{"compound": "CuAg₇Ge", "space_group": "Imm2, orthorhombic", "method": "SevenNet-0 (machine-learned potential)", "shear sound speed (polycrystalline) [km/s]": 1.199, "Debye temperature from elastic constants [K]": 156.7}
{"compound": "Cd₅STe₃Se", "space_group": "P1, triclinic", "method": "Stillinger-Weber (force field)", "shear sound speed (polycrystalline) [km/s]": 2.071, "Debye temperature from elastic constants [K]": 219.4}
{"compound": "Al₄AsP₃", "space_group": "P3m1, trigonal", "method": "DFT (LDA)", "shear sound speed (polycrystalline) [km/s]": 3.985, "Debye temperature from elastic constants [K]": 482.2}
{"compound": "Ni3PdIn8", "space_group": "Pm-3m", "method": "DFT-PBEsol", "shear sound speed (polycrystalline) [km/s]": 2.141, "Debye temperature from elastic constants [K]": 264.1}
{"compound": "RbKH2I4", "space_group": "I222", "method": "HISS", "shear sound speed (polycrystalline) [km/s]": 1.175, "Debye temperature from elastic constants [K]": 116.9}
{"compound": "In3P2As", "space_group": "C222", "method": "DFT-PBEsol", "shear sound speed (polycrystalline) [km/s]": 2.444, "Debye temperature from elastic constants [K]": 273.1}
{"compound": "FrCsAgGaF₆", "space_group": "F4̄3m, cubic", "method": "PET-MAD-S 1.6 (machine-learned potential)", "shear sound speed (polycrystalline) [km/s]": 1.655, "Debye temperature from elastic constants [K]": 213.0}
{"compound": "Au₃CuAg₂", "space_group": "C2/m, monoclinic", "method": "EAM (force field)", "shear sound speed (polycrystalline) [km/s]": 1.562, "Debye temperature from elastic constants [K]": 208.3}
{"compound": "In2S2Te", "space_group": "Cc", "method": "DFT-PBEsol", "shear sound speed (polycrystalline) [km/s]": 1.535, "Debye temperature from elastic constants [K]": 164.3}
{"compound": "NbMo2W", "space_group": "Ama2", "method": "PET-OMat-S (machine-learned potential)", "shear sound speed (polycrystalline) [km/s]": 2.585, "Debye temperature from elastic constants [K]": 338.1}
{"compound": "MgHg3Se4", "space_group": "P-43m", "method": "PET-OMAD-S (machine-learned potential)", "shear sound speed (polycrystalline) [km/s]": 1.425, "Debye temperature from elastic constants [K]": 157.4}
{"compound": "CaAl", "space_group": "Cmcm, orthorhombic", "method": "DFT-PBEsol", "shear sound speed (polycrystalline) [km/s]": 3.495, "Debye temperature from elastic constants [K]": 388.2}
{"compound": "Rb₂Pb₂S₃", "space_group": "C2/m, monoclinic", "method": "DFT (LDA)", "shear sound speed (polycrystalline) [km/s]": 1.423, "Debye temperature from elastic constants [K]": 151.5}
{"compound": "K₂PbSTe", "space_group": "P2₁/m, monoclinic", "method": "DFT-PBEsol", "shear sound speed (polycrystalline) [km/s]": 1.332, "Debye temperature from elastic constants [K]": 131.6}
{"compound": "Ca₄SeTe₃", "space_group": "Cmmm, orthorhombic", "method": "DFT (LDA)", "shear sound speed (polycrystalline) [km/s]": 2.572, "Debye temperature from elastic constants [K]": 277.9}
{"compound": "Ni₃PtAl₈", "space_group": "Pm3̄m, cubic", "method": "SevenNet-0 (machine-learned potential)", "shear sound speed (polycrystalline) [km/s]": 2.453, "Debye temperature from elastic constants [K]": 329.9}